DFT results

With r2SCAN+rVV10, from the optical spectrum, we obtain for orthorhombic Ba2PdTe4 in Immm a plasma frequency of the conduction electrons of 3.73 eV.